{"compound": "MoTlOCl4", "space_group": "C2", "method": "PBEsol+SOC", "magnetization M [μB per atom]": 0.1}
{"compound": "InGa₂Te₃", "space_group": "C2/m", "method": "vdW-DF-cx", "remark": "doubtful: it includes the strain energy of another functional's geometry", "E_form [eV atom⁻¹]": -0.3}
{"compound": "Y₂RuFeSi₂", "space_group": "P-4m2", "system": "Ga at the Si position (Ga_Si), 1 in 8", "method": "PBEsol", "substitution energy [eV]": 1.1}
{"compound": "Ti₂Mo(0 0 1) slab", "space_group": "I4/mmm", "system": "4.7 Å film", "method": "PBEsol", "E_surf [J/m^2]": 1.6}
{"compound": "Ti₂TaNi", "space_group": "P4/mmm", "method": "HSE06", "calculated energy gap [eV]": 0.0}
{"compound": "pyrite-type SiN₂(0 0 1) slab", "system": "8.9 Å film", "method": "WC", "ionization potential [eV]": 5.9}
{"compound": "TlSO₂F", "space_group": "P2₁/m", "method": "PBEsol", "E_form [eV atom⁻¹]": -1.4}
{"compound": "In₃Ga₂As₂Sb₃", "space_group": "R3m", "method": "HSE06", "remark": "doubtful: it includes the strain energy of another functional's geometry", "E_form [eV atom⁻¹]": -0.3}
{"compound": "Ba2Ga3Ge", "space_group": "P6/mmm", "method": "HSE06", "calculated energy gap [eV]": 0.0}
{"compound": "PbSnSe₂", "space_group": "P2₁/m", "method": "GW (G0W0@r²SCAN)", "calculated energy gap [eV]": 0.7}
{"compound": "CSi7", "space_group": "C2/m", "system": "(100) surface, 3.7 Å film", "method": "PBEsol", "E_surf [J/m^2]": 0.6}
{"compound": "YLu3S4Te2", "space_group": "C2", "method": "r2SCAN", "aggregate shear-wave velocity V_S [km s⁻¹]": 2.187, "Debye temperature Θ_D from the average sound velocity [K]": 236.7}
{"compound": "Ru₂Cu₇Al₃", "space_group": "P3m1", "method": "rev-vdW-DF2", "E_form [eV atom⁻¹]": -0.1}
{"compound": "rock-salt InTe", "system": "neutral In vacancy defect (Vac_In), 32-atom cell, In-rich", "method": "MACE-MPA-0 (machine-learned potential)", "energy of formation [eV]": 0.4}
{"compound": "TaCr2", "space_group": "Fd-3m", "system": "Mn substituting for Ta, 1 in 8", "method": "LDA", "electronic density of states near the Fermi level (within about 0.4 eV) [states/eV per atom]": 1.033, "degree of spin polarisation around E_F [%]": 5.16, "total spin moment per cell [μ_B]": 3.939, "highest spin magnetic moment among all atomic sites [μ_B]": 2.650}
{"compound": "TiFe2Zn20", "space_group": "Fd-3m", "method": "HSE06", "E_form [eV atom⁻¹]": 0.1}